Simulation summary

1. clean AlN(0001)-2×2 with Al adatoms, reaction N2H4(g) → NH2* + NH2* (dissociative adsorption; NH2 goes to the Al adatom and NH2 to the Al rest atom) at an adatom and the nearest rest atom (bare Al and bare Al), 1.00 nm² cell: RPBE//r2SCAN+rVV10 (remark: r2SCAN+rVV10 missed its lab check on barriers; an electron probably moves on adsorption; the surface has already gained unpaired spins) activation barrier relative to the adsorbed state 0.43 eV
2. Ge(111), with one H on each top Ge atom, etch step (*Ge)GeH2(OH) + HF(g) + H2O(g) → *GeH + GeH2F(OH)(g) + H2O(g) (HF breaking the last Ge-Ge back bond, with H2O as the proton's relay), 1.25 nm² cell: rev-vdW-DF2//r2SCAN+rVV10 (remark: r2SCAN+rVV10 missed its lab check on barriers) activation barrier relative to the adsorbed reactants 1.47 eV, transition-state energy relative to the separated reactants 0.46 eV, reverse activation energy relative to the adsorbed products 0.96 eV, effective barrier (largest energy rise from an earlier to a later state along the pathway, including desorption) 1.47 eV
3. α-cristobalite SiO2(101) with 4.9 single silanols per nm², etch step (*NH)SiF2(CH3) + H2O(g) → *NH2 + SiF2(CH3)(OH)(g) (H2O breaking the last Si-N back bond), 1.63 nm² cell: HSE06-D3(BJ)//r2SCAN+rVV10 (remark: r2SCAN+rVV10 missed its lab check on barriers) activation barrier relative to the adsorbed reactants 1.26 eV, transition-state energy relative to the separated reactants 0.60 eV, reverse activation energy relative to the adsorbed products 1.23 eV
4. Si(100)-(2×1), with one Br on each dimer atom, etch step (*Si)2(*SiBr)SiBr + H2O(g) → (*Si)2SiBr(OH) + *SiHBr (H2O breaking the Si-Si dimer bond), 1.18 nm² cell: HSE06-D3(BJ)//r2SCAN+rVV10 with a ωB97M-V cluster correction (remark: r2SCAN+rVV10 missed its lab check on barriers) activation barrier relative to the adsorbed reactants 1.92 eV, overall activation barrier ΔE‡ (largest uphill difference between any state and a subsequent one) 1.92 eV
5. hydroxylated HfO2 (monoclinic) (-111), 2.3 terminal + 2.3 bridging OH/nm^2, reaction O-H* + VOCl3 → O-VOCl2* + HCl (first ligand exchange), 1.31 nm² surface cell: RPBE//r2SCAN+rVV10 (remark: r2SCAN+rVV10 missed its lab check on barriers; a lower path may exist; the products lie above the transition state; the saddle covers only part of the step; the saddle may be that of another motion) barrier height with respect to the start of the path -0.07 eV, transition-state energy relative to the separated reactants -0.04 eV
6. hydroxylated wurtzite ZnO(10-10), with 3.0 terminal OH, 3.0 bridging OH and 3.0 H2O per nm², reaction O-H* + SiH2Cl2 → O-SiH2Cl* + HCl (first ligand exchange), 1.34 nm² cell: r2SCAN+rVV10 (remark: this method missed its lab check on barriers; a higher saddle may lie on the way) activation barrier relative to the adsorbed state 0.87 eV, transition-state energy relative to the separated reactants -0.23 eV, backward barrier from an intermediate 1.04 eV, overall reaction barrier, maximum energy rise from any state to a subsequent state, including product desorption 0.87 eV
7. hydroxylated rutile SnO2 (110) surface with terminal and bridging OH densities of 4.7 and 4.7 nm⁻² respectively, reaction O-In(acac)2* + H2O → O-In(OH)(acac)* + Hacac (co-reactant's ligand exchange; following O-H* + In(acac)3 → O-In(acac)2* + Hacac; the grafted In is bonded to one O and one OH of the surface), 1.29 nm² surface cell: rev-vdW-DF2//r2SCAN+rVV10 (remark: r2SCAN+rVV10 missed its lab check on barriers; a higher saddle may lie on the way; sensitive to the slab's thickness) activation barrier relative to the adsorbed state 0.68 eV, transition-state energy relative to the separated reactants -0.05 eV
8. TiO2 (amorphous), reaction Ti-O + H2S → Ti-SH + H-O of one molecule with one Ti-O bond, for the bond with the lowest-lying transition state identified: PBE0-D3(BJ) on r2SCAN+rVV10 geometries (remark: barely checked against measurements; a learned potential made the glass; probably about 0.2 eV too low, to judge by coupled cluster on molecules; the search is unsure in glasses with a metal; the molecule may have easier ways to react; the attacked bond doesn't fully break; includes the molecule's move from another atom, where it may react more easily) activation barrier ΔE‡ referenced to the molecule's most stable precursor state at the bond 0.43 eV
9. clean amorphous InGaZnO4 surface, reaction SiCl4 → SiCl3* + Cl* (dissociative adsorption), 1.16 nm² supercell: rev-vdW-DF2//r2SCAN+rVV10 (remark: r2SCAN+rVV10 missed its lab check on barriers; one patch of a glass that a learned potential made) energy barrier relative to the adsorbed reactants 0.24 eV, transition-state energy relative to the separated reactants -0.64 eV, activation barrier for the reverse reaction 1.87 eV, overall ΔE‡ (greatest rise from any state to any that follows it) 0.24 eV
10. β-phase Si3N4(0001) at coverages of 6.0 NH2 nm⁻² and 6.0 NH nm⁻², reaction N-H* + InEt3 → N-InEt2* + C2H6 (first ligand exchange), 1.50 nm² supercell: RPBE//r2SCAN+rVV10 (remark: r2SCAN+rVV10 missed its lab check on barriers) energy barrier relative to the adsorbed reactants 1.27 eV, transition-state energy relative to the separated reactants 1.48 eV, reverse activation energy relative to the adsorbed products 1.64 eV, effective barrier with desorption included (largest climb from any state to a later one along the reaction path) 1.48 eV
11. amorphous Si2N2O with 1.7 NH2, 3.4 OH and 3.4 NH per nm², etch step (*NH)2(*O)Si(OH) + HF(g) + NH3(g) → (*NH)2(*O)SiF + H2O(g) + NH3(g) (HF replacing OH, with NH3 as the proton's relay), at the Si that starts bonded to O at 1.62, O at 1.66, N at 1.70 and N at 1.73 Å, whose 1.62 Å bond breaks, 1.18 nm² cell: rev-vdW-DF2//r2SCAN+rVV10 (remark: r2SCAN+rVV10 missed its lab check on barriers; a higher saddle may lie on the way; a proton is already shared or passed in the adsorbed state; its edge-sharing tetrahedra may be unusually reactive; one patch of a glass that a learned potential made; one site of one small amorphous model; the saddle covers only a later part of the step; the surface is metastable, as it has a lower form) activation barrier relative to the adsorbed reactants 1.43 eV, effective barrier (largest energy rise from an earlier to a later state along the pathway, including desorption) 1.55 eV
12. W(110) with a 0.5 ML p(2×1) O overlayer in threefold hollow sites, reaction InMe3 → InMe2* + Me* (dissociative adsorption), 1.13 nm² surface cell: rev-vdW-DF2//r2SCAN+rVV10 (remark: r2SCAN+rVV10 missed its lab check on barriers; a barrierless path may exist) activation barrier relative to the adsorbed state 0.03 eV, transition-state energy relative to the separated reactants -0.63 eV, activation energy of the reverse reaction 0.92 eV, Ea,overall (largest energy increase from any state to a later one) 0.03 eV
13. clean In-adatom InN(000-1)-(2×2) surface, reaction GaCl3(g) → GaCl2* + Cl* (dissociative adsorption; GaCl2 goes to the In adatom and Cl to the N rest atom) at an adatom and the nearest rest atom (bare In and bare N), 1.30 nm² surface cell: RPBE//r2SCAN+rVV10 (remark: r2SCAN+rVV10 missed its lab check on barriers; a higher saddle may lie on the way; a spin crossing wasn't calculated) activation barrier relative to the adsorbed state 3.24 eV, transition-state energy relative to the separated reactants 0.53 eV, activation energy of the reverse reaction 0.64 eV
14. α-Al2O3(0001) hydroxylated to 15.3 bridging OH/nm², reaction O-H* + AlMeCl2 → O-AlCl2* + CH4 (first ligand exchange), 1.37 nm² supercell: RPBE//r2SCAN+rVV10 (remark: r2SCAN+rVV10 missed its lab check on barriers) energy barrier relative to the adsorbed reactants 0.83 eV, transition-state energy relative to the separated reactants -0.01 eV, reverse activation energy relative to the adsorbed products 1.99 eV
15. Si0.5Ge0.5(100)-(2×1):H (one H per dimer atom), etch step (*Ge)(*Si)GeF2 + HF(g) + H2O(g) → (*Si)GeF3 + *GeH + H2O(g) (HF breaking the Ge-Ge back bond, with H2O as the proton's relay; once the site has reacted with 1 HF), at the Ge that loses its 2.42 Å bond, starting from F at 1.75 and 1.77 Å, Si at 2.39 Å and Ge at 2.42 Å, 1.22 nm² surface cell: RPBE//r2SCAN+rVV10 (remark: r2SCAN+rVV10 missed its lab check on barriers; one random arrangement of the alloy) activation barrier relative to the adsorbed reactants 1.91 eV, transition-state energy relative to the separated reactants 1.59 eV, reverse activation energy relative to the adsorbed products 1.22 eV
16. H-terminated 4H-SiC(000-1) (one H per surface C atom), etch step (*Si)3CH + CF3(g) → (*Si)3C• + CHF3(g) (CF3• taking H), 0.98 nm² surface cell: HSE06-D3(BJ)//r2SCAN+rVV10 with a ωB97M-V cluster correction (remark: r2SCAN+rVV10 missed its lab check on barriers; on the hexagonally stacked one of this polytype's two terraces; semilocal DFT tends to lower or remove radicals' barriers) activation barrier relative to the adsorbed reactants 0.30 eV, transition-state energy relative to the separated reactants 0.13 eV, reverse activation energy relative to the adsorbed products 0.70 eV, effective barrier (largest energy rise from an earlier to a later state along the pathway, including desorption) 0.30 eV
17. clean GaAs(110) under +3.0% biaxial strain, reaction AsH3(g) → AsH2* + H* (dissociative adsorption; AsH2 goes to the Ga atom and H to the As atom) at two bonded surface atoms (bare Ga and bare As), 1.44 nm² surface cell: ωB97M-V//r2SCAN+rVV10 (remark: r2SCAN+rVV10 missed its lab check on barriers) activation barrier relative to the adsorbed state 1.42 eV, transition-state energy relative to the separated reactants 0.76 eV, activation energy of the reverse reaction 1.58 eV
18. clean InP(111)A-2×2, reaction AsH2C(CH3)3(g) → AsHC(CH3)3* + H* (dissociative adsorption; AsHC(CH3)3 goes to the In atom and H to the P atom) at two bonded surface atoms (bare In and bare P), 1.80 nm² cell: rev-vdW-DF2//r2SCAN+rVV10 (remark: r2SCAN+rVV10 missed its lab check on barriers) activation barrier relative to the adsorbed state 0.89 eV, transition-state energy relative to the separated reactants 0.30 eV, activation energy of the reverse reaction 1.09 eV
19. In2O3 (amorphous), reaction In-O + H2S → In-SH + H-O of one molecule with one In-O bond, attack at the In of one InO5 unit, on a typical 2.1 Å bond whose leaving O is shared by 4 In at 99°, 106° and 126° to it: r2SCAN on r2SCAN+rVV10 geometries (remark: barely checked against measurements; a learned potential made the glass; other bonds change too; probably about 0.2 eV too low, to judge by coupled cluster on molecules; the search is unsure in glasses with a metal) activation barrier ΔE‡ referenced to the molecule's most stable precursor state at the bond 0.17 eV
20. free sheet of graphene, etch step O2(g) → 2 O (each on 2 C) (O2 breaking its O-O bond), 1.30 nm² surface cell: RPBE//r2SCAN+rVV10 (remark: not checked against measurements; a lower path may exist) activation barrier relative to the adsorbed state 3.58 eV, transition-state energy relative to the separated reactants 3.65 eV, activation energy of the reverse reaction 1.36 eV, Ea,overall (largest rise from any state to a later one) 3.65 eV